Task: estimate the r²SCAN result for La2Al3Sn (space group P6/mmm).
Answer: net moment 0.00 μB per atom

Task: estimate the an independent-particle absorption spectrum (r²SCAN, shifted to HSE06's gap) result for Mg2OsH6 (space group Fm-3m).
Answer: calculated height of the onset of absorption above the band gap 0.61 eV, birefringence at 589 nm 0.000 and refractive index at 589 nm 2.23